formula, symmetry, case, functional, remark, result
alpha-Al2O3, R-3c, "interstitial Ru, charge -1, spin 1/2, about C1 symmetry, nucleus: O with 3 Al at 1.86 to 2.01 Å and 1 Ru at 2.01 Å, 2.01 Å from the atom with the most spin", DD-PBE0 on HSE06 geometries, this charge is never the stable one, ¹⁷O A_iso -3.12 MHz; anisotropic part b of the ¹⁷O hyperfine interaction (A∥ = a_iso + 2b) -5.89 MHz; atomic spin population (Voronoi partitioning) 0.026 electrons
"Mo(110), with half a layer of O in threefold hollows (2×1)", -, "band of the up-and-down vibration of H bonded to three Mo (mixed with the in-plane vibration of H bonded to three Mo; one mode per cell) at the reacting site after the step NH3 → NH2* + H* (NH3 dissociates at a bond to H), 1.1 nm² cell", DFT (PBEsol), not checked against measurements; the product may have lower forms, "integrated IR absorption intensity per cell, polarised along the surface normal 0.7 km/mol"
α-AlF3(11-20), -, "ligand transfer F* + HI → I* + HF, which hands I to a top Al atom (originally bonded to 5 F), 1.39 nm² cell", ωB97M-V//r2SCAN+rVV10, r2SCAN+rVV10 missed its lab check on barriers, intrinsic activation energy (relative to the adsorbed reactant) 0.59 eV; ΔETS (relative to the separated reactants) 0.01 eV; backward barrier from the adsorbed product state 0.66 eV
GaN, -, "Zn-Zn pair (Zn_{Ga}–Zn_{Ga}), most stable geometry for each charge state", DD-r2SCAN, not checked against measurements, "lowest principal elastic dipole moment at charge 0 (positive sign: defect expands the lattice) 1.5 eV; middle principal value of the elastic dipole tensor Pij at q = 0 (positive = expands the crystal) 2.1 eV; highest principal component of the elastic dipole tensor, P_max (charge state 0, positive for expansion of the host) 8.7 eV"
bare Ir(111), -, "C atom (bonded to 3 H and N; one of 4 alike) of intact adsorbed W(NtBu)2(NMe2)2, coverage 0.63 per nm²", PBEsol ΔSCF on r2SCAN+rVV10 geometries, not checked against measurements, "core-level C 1s binding-energy shift (relative to C bonded to 3 H and N in gaseous W(NtBu)2(NMe2)2, after adding the adsorbate-free surface's work function) -0.35 eV"
Sn at the Σ5 (310)[001] symmetric tilt grain boundary in bcc W, -, one solute atom per 0.79 nm², RPBE, only its sign in r2SCAN was checked against measurements, "change in ideal work of separation per segregant atom, Rice-Wang thermodynamic model, segregant at its most favourable site on either fracture surface (negative if embrittling) -2.84 eV"
the reaction CH2NH2* → CHNH2* + H* on Al/Cu-terminated θ-CuAl2(101), -, -, rev-vdW-DF2, not checked against measurements, "energy change of the surface reaction, each species adsorbed on its own 0.53 eV"
"SnO₂(110) (rutile, initially clean) following 1:2 O-to-Br exchange of 2.3 O/nm²", -, "reaction O(surface) + 2 HBr(g) → 2 Br(surface) + H2O(g), 1.29 nm² slab cell", HSE06//r2SCAN+rVV10, not checked against measurements; sensitive to the slab's thickness, "coverage-averaged reaction energy, 0 → this coverage -2.11 eV; mean energy change of the reaction on going from 1.6 nm⁻² to this coverage -1.92 eV"
"hexagonal Al₀.₆₇Sc₀.₃₃N (layered, basal planes fixed flat) with site occupancies of 4.17% Si (cation) and 4.17% C (anion)", -, "0 GPa, Al₃₀Sc₁₆Si₂C₂N₄₆ quasirandom supercell, single configuration", DFT-LDA, not checked against measurements, total energy difference with respect to the wurtzite phase 66.0 meV per formula unit
Si, -, substitutional Na (Na_{Si}), DD-RSH-CAM, a charge may not be stable, transition level ε(2+/+) measured from the VBM 0.13 eV; transition level ε(2+/+) measured down from the CBM 0.96 eV
AlN, -, "Zr-Be pair (Zr_{Al}–Be_{Al}), most stable geometry for each charge state", r2SCAN meta-GGA, its two charges lie on unlike sites or axes; one charge would lose its carrier to a band; not checked against measurements, transition level ε(+/0) measured from the VBM -0.02 eV; pressure coefficient of ε(+1/0) − EV -19 meV/GPa; d[EC − ε(+1/0)]/dP 61 meV/GPa
a single Pd adatom at a close-packed step of Rh(100), -, -, transition-state theory on PBEsol, the same calculation in r2SCAN+rVV10 missed its lab check on barriers, terrace site-to-site jump frequency per path at 25 °C 0.0084 s⁻¹; terrace site-to-site jump frequency per path at 100 °C 7.1 s⁻¹; terrace site-to-site jump frequency per path at 250 °C 15000 s⁻¹; terrace site-to-site jump frequency per path at 400 °C 1.1e+06 s⁻¹
V_Ga near the interface of SiO₂ on polar GaN surfaces, -, "6.0 Å into GaN from interface 1, Ga-face GaN (0001) / SiO₂, 4-fold N coordination", r2SCAN meta-GGA, one site in one model; the defect moves or rebonds away from this site; not converged with the cell's size; an unsure charge correction; the same calculation in HSE06 missed its lab check, "disproportionation energy U_eff for 2 D^q → D^(q+1) + D^(q−1), q = +3 0.94 eV; disproportionation energy U_eff for 2 D^q → D^(q+1) + D^(q−1), q = +2 -0.33 eV"
Ga dangling bond back-bonded to three As atoms near the HfO₂/GaAs(110) interface, -, "1.0 Å into the GaAs from interface 2, the lower (110) face of GaAs against HfO2, total charge 0, reaction: Ga• + NH3 → Ga-NH2 + H", r2SCAN+rVV10, "one path at one site in one model; the released atom ends up bonded, not free; not checked against measurements", transition-state energy relative to the isolated neutral dangling bond and gas-phase NH₃ 0.70 eV; ΔEFS vs. DB⁰ + NH₃(g) -0.24 eV
free-standing (-111) slab of monoclinic (P21/c) ZrO₂ with 6 cation layers, -, "2 H₂O adsorbed per face, 2 La for Zr and 1 O vacancy per 44 Å² cell, dopants in the outermost cation layer", LDA on r2SCAN+rVV10 geometries, not checked against measurements; includes a lasting rearrangement of the host, "solution energy (hexagonal La₂O₃ consumed, monoclinic ZrO₂ formed) -0.312 eV per La"
10-cation-layer rutile (P42/mnm) TiO₂(001) slab in vacuum, -, "2×2 slab, coverage of 8 HF per 84 Å² on each face", PBEsol on r2SCAN+rVV10 geometries, not checked against measurements, "γ_surf (mean of both faces, relative to the crystal and free HF at 0 K) -1.02 J m-2; average adsorption energy E_ads per HF molecule, referenced to the clean slab (negative if favourable) -1.527 eV"
reaction Al(MeCp)(CH3)* → Al(MeCp)* + CH3* on Al-terminated D023-ZrAl3(110), -, -, optB88-vdW//rev-vdW-DF2, this method puts whole depositions too far uphill, "energy change of the surface reaction, each species adsorbed on its own -0.05 eV"
3C-SiC, -, "Al-Al pair (Al_{Si}–Al_{Si}), 3C polytype, charge -1, spin 1/2, about C2v symmetry, nucleus: Si with 4 C at 1.83 to 1.89 Å, 1.83 Å from the atom with the most spin, mean of 2 alike", HSE06 hybrid DFT, -, atomic spin population (Voronoi partitioning) 0.000 electrons; net s-electron spin within the atom's projector augmented-wave sphere -0.003 electrons; Np↑ − Np↓ in the atom's PAW sphere -0.007 electrons; d contribution to the site's PAW-sphere spin magnetisation 0.008 electrons
reaction AlH(CH₃)₂Cl* + RuCl₃* → Al(CH₃)₂Cl* + RuHCl₃* on the Al/Ru-terminated RuAl(110) surface, -, -, rev-vdW-DF2, this method puts whole depositions too far uphill, "energy change of the surface reaction, each species adsorbed on its own -0.66 eV"
SiH3SiH2SiH2 adsorbed on Si-terminated PtSi(011) (axes b < a < c) precovered with 6.3 Cl per nm², -, 1.58 nm² cell, rev-vdW-DF2, this method missed its lab check on clean surfaces, reaction energy of formation from gaseous SiH₄ and gaseous H₂ -0.01 eV; ΔE_ads relative to the clean surface (positive = weaker adsorption) 1.05 eV
a-GeS₂, -, "one H2O molecule, deepest energy well in a single cell, centered 2.49 Å from the closest atom of the undisturbed matrix, with a closest contact of 1.94 Å between O and Ge", r2SCAN on r2SCAN+rVV10 geometries, not checked against measurements; a learned potential made the glass, "solution energy (relative to the free gas, negative if bound) -1.26 eV"
WC (33-61) twin, -, -, PBEsol + SOC + Landauer transport, the same calculation in r2SCAN missed its lab check on pure metals' clean boundaries, RA product 9.98 fΩ m²; mean probability of electron backscattering at the interface 73.2 %; G/A (Landauer) 0.07331 ×10¹⁵ S/m²
interstitial H in the near-interface region of the HfO₂/GaN(0001) system, -, "1.2 Å into the GaN from interface 1, the Ga face, (0001), of GaN against HfO2, bonded to 1 N at charge +1, bonded to 1 Ga + 1 Hf at charge -1", TASK, one site in one model; its depth differs with its charge; the same calculation in HSE06 missed its lab check, (+1/-1) charge transition level above the VBM of GaN 1.53 eV
substitutional N on an O site near the amorphous Al₂O₃/amorphous In₃GaZn₂O₈ interface, -, "6.9 Å deep in a-In₃GaZn₂O₈, measured from interface 1", TASK, one site in one model; a metastable level in HSE06; the glass itself may hold the carrier; includes a wider rearrangement of the stack; the same calculation in HSE06 missed its lab check, defect level (+3/+2) above EV of a-In₃GaZn₂O₈ 1.18 eV; defect level (+2/+1) above EV of a-In₃GaZn₂O₈ 0.88 eV; defect level (+1/0) above EV of a-In₃GaZn₂O₈ 0.78 eV
beta-Si₃N₄, "P6₃/m, no. 176", "H-H pair (Hᵢ–Hᵢ), M_tot = 1 μ_B at q = -1, M_tot = 0 μ_B at q = -2, metastable state at q = -1", HISS, "one charge is never the lowest (negative U); the pair isn't bound at some charges; such barriers missed their lab check, and real ones can be far lower", "Eb,n (classical, CC diagram, q = -1 before capture) 0.38 eV; activation barrier for capture of an electron at charge -1, Marcus model 0.74 eV"
"initially bare Al(111), then modified (added F: 21.8 per nm²)", -, "recoil ejection of F from the surface, kick along the outward normal to the F atom, which has 2 F-Al bonds to the surface and is outermost, 0.83 nm² cell at 0 K", r2SCAN molecular dynamics, not checked against measurements; the fragment may still share charge with the slab where its flight was stopped, estimated outward translational energy of the desorbed F atom after a recoil of 9.782 eV 0.18 eV
amorphous Ga₂O₃, -, "O atom (bonded to 3 Ga; 3.90 Å from the defect) at interstitial H (charge +1; as a hydroxyl; nearest metals Ga at 2.4 Å, Ga at 2.4 Å, Ga at 2.6 Å, Ga at 2.7 Å and Ga at 3.4 Å)", LAK on r2SCAN geometries, such values missed their lab check; a learned potential made the glass, NQCC C_Q for ¹⁷O 5.13 MHz
α-quartz SiO₂, -, "Li-N pair (Liᵢ–N_{O}), M_tot = 1 μ_B at q = -1, M_tot = 0 μ_B at q = -2, metastable state at q = -1", HSE06 hybrid DFT, one charge is never the lowest (negative U); the pair isn't bound at some charges; one vibration describes it poorly; such values missed their lab check, "Huang–Rhys factor for lattice relaxation after the charge-state change -2 → -1, evaluated in charge state -1 34; effective mode energy in charge state -1, one-dimensional -1/-2 configuration coordinate 63 meV; effective mode energy in charge state -2, one-dimensional -1/-2 configuration coordinate 38 meV; 0 K emission peak width (FWHM) for capture of a VBM hole by the -2 charge state 0.60 eV"
HfO2, Pca21, "W on Hf's site, charge -3, spin 1/2, about C1 symmetry, nucleus: O with 1 W at 2.03 Å and 3 Hf at 2.04 to 2.86 Å, 2.03 Å from the atom with the most spin", PBEsol on HSE06 geometries, "the electron may be partly the host's own; the sign means little, as η is near 1", ¹⁷O CQ -2.67 MHz
bare Au(111), -, "ordered monolayer of the phosphonic acid C11H23O3P (R-PO(OH)2 → RPO3H* + ½ H2, R = undec-10-enyl), 4.58 molecules per nm², 1 per cell", r2SCAN+rVV10 on rev-vdW-DF2 geometries, this kind of calculation missed its lab check; such changes were mostly too negative; without the herringbone reconstruction, change in work function after coating (Δφ) -0.67 eV
Cu, Fm-3m, "randomly placed Zr atoms on Cu sites, 5.8 per 100 lattice sites", DFT (PBEsol), -, D_calc 9.06 g/cc; (V − V_perfect)/V_perfect at equal number of lattice sites (uncertainty ≥ 0.5 pp) 6.0 %
amorphous Ga-Zn-O with Ga:Zn = 1:2, -, "O atom (bonded to 1 Ga and 3 Zn; 3.22 Å from the defect) at an O vacancy (charge 0; the missing O was bonded to 1 Ga and 3 Zn; nearest metals Zn at 1.5 Å, Ga at 1.7 Å, Zn at 2.2 Å, Zn at 2.2 Å and Zn at 3.3 Å)", r2SCAN meta-GGA, not checked against measurements; a learned potential made the glass; with the core hole its sign may differ, "O 1s binding energy shift in the initial-state approximation, relative to the O mean in the pristine film -0.16 eV; initial-state O 1s core-level binding energy shift relative to the same atom in the defect-free structure -0.06 eV"